First-principles data

gas-phase protolysis Pt(CH3)2(cod) + HCOOH → Pt(HCOO)(CH3)(cod) + CH4, cod: 1,5-cyclooctadiene by transition-state theory with Eckart tunneling on PBE0-D3(BJ)//ωB97X-D3(BJ) (remark: the same calculation in ωB97M-V missed its lab check on rates) -> log10(k_∞/cm³ molecule⁻¹ s⁻¹) at 100 °C -24.6, log10(k_∞/cm³ molecule⁻¹ s⁻¹) at 200 °C -22.6, log10(k_∞/cm³ molecule⁻¹ s⁻¹) at 300 °C -21.2, log10(k_∞/cm³ molecule⁻¹ s⁻¹) at 400 °C -20.2
splitting of chemisorbed CH2CNH into adsorbed CH2CN and a hydrogen adatom on Si-terminated CoSi2(111) by harmonic transition-state theory on RPBE//rev-vdW-DF2 -> log10 k_f(200 °C) in s⁻¹ -1.5, log10 k_f(300 °C) in s⁻¹ 1.0, log10 k_f(400 °C) in s⁻¹ 2.8, lg(k_rev/s⁻¹) at 300 °C, site-normalised, unit coverages 4.6, common logarithm of the reaction probability per molecule striking the surface from the gas at 300 °C -6.4
gas-phase dissociative ionization e⁻ + SiH3(OPh) → SiH3⁺ + OPh + 2 e⁻ by ωB97M-V//ωB97X-D3(BJ) (remark: not checked against measurements) -> thermodynamic threshold energy at 0 K 11.93 eV
β-Si3N4(0001) with 6.0 OH and 6.0 NH per nm², reaction O-H* + MoCl5 → O-MoCl4* + HCl at a full inhibitor layer of (dimethylamino)trimethylsilane (bound by SiMe3(NMe2) + H* → SiC3H9* + C2H7N; 2.0 per nm²), less one molecule per cell,, 1.50 nm² cell by rev-vdW-DF2//r2SCAN+rVV10 (remark: not checked against measurements; the slab has a lower form) -> reaction energy with the products still adsorbed, referenced to the separated reactants -0.72 eV, reaction energy to the fully separated products, referenced to the separated reactants -0.52 eV
dissociative electron capture by gaseous PHF2 to give PF2⁻ and atomic hydrogen by r2SCAN-D4//ωB97X-D3(BJ) (remark: not checked against measurements) -> thermodynamic threshold energy at 0 K 2.42 eV
amorphous HfO2 on amorphous InGa3Zn2O8, model's 13 Ga atoms bonded to five O in the amorphous InGa3Zn2O8 in a stack by PBEsol on HSE06 geometries (remark: atoms' shifts narrowly missed their lab check; one small model of the interface) -> mean initial-state Ga 2p BE shift vs. the mean line inside the a-InGa3Zn2O8 -0.01 eV, lowest initial-state shift ΔE_B of the Ga 2p level relative to its mean in the interior of the amorphous InGa3Zn2O8 -0.55 eV, highest Ga 2p core-level BE shift excluding final-state effects, referenced to the mean line inside the amorphous InGa3Zn2O8 0.40 eV
diamond cubic Si, defect pair of antimony at a substitutional site and the carbon interstitial, charge 0, spin 1/2, about Cs symmetry, nucleus: Si with 1 C at 1.77 Å, 2 Si at 2.31 Å and 1 Sb at 2.67 Å, 2.74 Å from the atom with the most spin by DD-PBE0 on HSE06 geometries (remark: the isotropic part lacks core polarization) -> A_iso(²⁹Si) -28.0 MHz, anisotropic ²⁹Si hyperfine constant b (A∥ = a + 2b) 0.54 MHz
decomposition of surface-bound CH3NH to surface-bound CH3N and hydrogen adatom on Mo(111) by harmonic transition-state theory on r2SCAN+rVV10//rev-vdW-DF2 (remark: the same calculation in rev-vdW-DF2 missed its lab check on barriers) -> log10 k_f(200 °C) in s⁻¹ 4.1, log10 k_f(300 °C) in s⁻¹ 5.7, log10 k_f(400 °C) in s⁻¹ 6.9, lg(k_rev/s⁻¹) at 300 °C, site-normalised, unit coverages 1.3
OH-terminated amorphous TiO2 (4.1 OH nm⁻²), tricarbonyl(trimethylenemethane)ruthenium adsorbed on a full inhibitor layer of acetylacetone (enol) (bound by Hacac + OH* → C5H7O2* + H2O; 2.0 per nm²), 1.46 nm² cell, gas at 10 Pa by transition-state theory on optB88-vdW//r2SCAN+rVV10 (remark: not checked against measurements; one patch of a glass that a learned potential made; with estimated vibrations) -> common logarithm of the fraction of sites occupied by the intact molecule at equilibrium at 250 °C, disregarding reactions -4.5
HfCp2Me2 adsorbed on amorphous SiO2 with 4.1 Si-CH3 per nm², coverage 0.69 per nm², intact by r2SCAN+rVV10 (remark: one small patch, and a learned potential made the glass) -> adsorption-induced deformation energy of the surface 0.01 eV, distortion energy of the adsorbate, E_dist,ads 0.01 eV, interaction energy between the distorted adsorbate and distorted surface -0.61 eV, nonlocal correlation contribution to the adsorption energy (dispersion) -0.39 eV
theta-Al2O3, As_i migration, path: the lowest for long-range travel along one line, charge -1 by GGA-PBEsol (remark: a rival form or path lies close; not checked against measurements) -> lowest principal value of the migration dipole tensor, P_saddle − ⟨P_ground⟩ with the ground state averaged over its orientations (positive when it dilates the lattice) -14.6 eV, middle principal value of the elastic dipole difference between the transition state and the orientational average of the ground state, positive for expansion -6.4 eV, largest eigenvalue of ΔP_ij = P_ij(saddle) − ⟨P_ij(ground state)⟩ averaged over orientations (positive for lattice expansion) 7.3 eV
amorphous In-Ga-Zn oxide (In:Ga:Zn = 3:1:2), O atom (bonded to 1 Ga and 3 Zn; 2.84 Å from the defect) at an O vacancy (charge 0; the missing O was bonded to 2 In, 1 Ga and 1 Zn; nearest metals Ga at 1.5 Å, In at 1.9 Å, Zn at 2.0 Å, In at 2.6 Å and Ga at 3.0 Å) by r²SCAN (remark: such values missed their lab check; a learned potential made the glass) -> ¹⁷O quadrupole coupling constant (C_Q) -3.20 MHz, asymmetry η_Q of the quadrupole coupling tensor 0.71
elementary step *MoOCl2 → *MoOCl + *Cl on tetragonal-phase MoSi2(110) with mixed Mo/Si termination by harmonic transition-state theory on rev-vdW-DF2 (remark: this method missed its lab check on barriers; the saddle has no imaginary mode on a rigid slab) -> log10 k_f(200 °C) in s⁻¹ 11.5, log10 k_f(300 °C) in s⁻¹ 11.8, log10 k_f(400 °C) in s⁻¹ 12.0, lg(k_rev/s⁻¹) at 300 °C, site-normalised, unit coverages 11.2
gas-phase dissociative ionization e⁻ + Zr(OMe)3(SMe) → Zr(OMe)3 + SMe⁺ + 2 e⁻ by r2SCAN-D4//ωB97X-D3(BJ) (remark: not checked against measurements) -> thermodynamic threshold energy at 0 K 12.62 eV
Ru thermal ALD on Ru(0001) with RuCl4 as the precursor and SiH4 as the co-reactant, doses: 10 Pa for 2 s then 100 Pa for 10 s, with 5 s purges by a mean-field microkinetic model on optB88-vdW//rev-vdW-DF2 (worse than guessing on published processes) (remark: this model missed its lab check; some by-products' volatility is assumed; self-limited growth) -> net Ru loading per cycle at T = 200 °C 8.2 atoms/nm², net Ru loading per cycle at T = 300 °C 10 atoms/nm²
Al3Sc (Pm-3m), free-standing 1.89 nm thick (111) film, 8 atomic layers, with 3.5 O atoms/nm² adsorbed in an ordered layer on the top face by PBEsol on rescaled r2SCAN geometries (remark: not checked against measurements) -> oxygen adsorption energy ΔE_ads per adatom (referenced to ½ O2, negative if favorable, without zero-point correction) -4.67 eV
adsorbed Al(C2H5)Cl2 on Al/Ni-terminated NiAl(110) by optB88-vdW//rev-vdW-DF2 (remark: the same calculation in rev-vdW-DF2 missed its lab check on binding energies) -> Gibbs adsorption energy within the harmonic approximation at 200 °C and 10 Pa -0.36 eV, Gibbs adsorption energy within the harmonic approximation at 300 °C and 10 Pa -0.10 eV, Gibbs adsorption energy within the harmonic approximation at 400 °C and 10 Pa 0.17 eV
reaction Ti(CH3)Cl3(g) + 7/6 Si3H8(g) → TiSi2(s) + 3/2 SiCl2(g) + 25/6 H2(g) + CH4(g) by RPBE//rev-vdW-DF2 (remark: this method missed its lab check, putting depositions too far uphill) -> reaction energy (electronic) 0.90 eV, reaction free energy at 200 °C with each gas at 1 bar -1.48 eV, reaction free energy at 300 °C with each gas at 1 bar -1.94 eV, reaction free energy at 400 °C with each gas at 1 bar -2.40 eV
near-interface Si dangling bond with two Si neighbours and one O neighbour in La:HfO2/SiO2/Si(001), 0.5 Å into the Si from interface 1, the upper (001) face of Si against SiO2 by HSE (remark: one site in one model; this method failed its lab check) -> ε_vert(+1→0) − E_V(Si) 0.69 eV, relaxation energy after the vertical transition from charge +1 to 0 0.47 eV, configuration coordinate displacement ΔQ for the +1/0 transition 3.5 amu^½ Å
the reaction (CH3)3CNH2* + O* → CH3C(CH2)(CH3)NH2* + OH* on W(110) by rev-vdW-DF2 -> stretched C-H bond length in the TS geometry (bond breaking) 1.50 angstrom, hydrogen-oxygen distance in the activated complex (bond being formed) 1.16 angstrom, ν_imag of the transition state (magnitude, slab frozen) 1019 1/cm, transition-state net Bader charge of the adsorbate -1.05 e, change in forward activation energy on including zero-point energy -0.14 eV
the gas-phase dissociative ionization e⁻ + Ni(EtCp)2 → Ni(EtCp)⁺ + EtCp + 2 e⁻ by PBE0-D3(BJ)//ωB97X-D3(BJ) (remark: not checked against measurements; a ground state's spin is unsure) -> thermodynamic threshold energy at 0 K 10.03 eV
the reaction CH3C(CH2)N* → CH3CCH2* + N* on Al-terminated θ-CuAl2(001) by harmonic transition-state theory on optB88-vdW//rev-vdW-DF2 (remark: the same calculation in rev-vdW-DF2 missed its lab check on barriers) -> log10 k_f(200 °C) in s⁻¹ 3.2, log10 k_f(300 °C) in s⁻¹ 4.9, log10 k_f(400 °C) in s⁻¹ 6.0, lg(k_rev/s⁻¹) at 300 °C, site-normalised, unit coverages -0.6
Al2Y (Fd-3m), Al vacancy by LAK + defect scattering theory (remark: not checked against measurements) -> residual resistivity per atomic percent in the dilute limit 26.6 μΩ cm per at.%
hexagonal SiC (4H, P6₃mc) with 1.3×10²¹ As atoms/cm³ occupying 2.78% of the C positions, periodic array of neutral dopants, site beside 4 Si (hexagonal), at the undoped r2SCAN lattice, site symmetry 3m, no spin-orbit coupling by r²SCAN (remark: not checked against measurements; another form is close in energy, and other methods may prefer it) -> rms electron–defect scattering matrix element of the dopant multiplied by supercell volume Ω, for q = 0.79 Å⁻¹ at 0.40 eV from the conduction band edge 70 eV Å³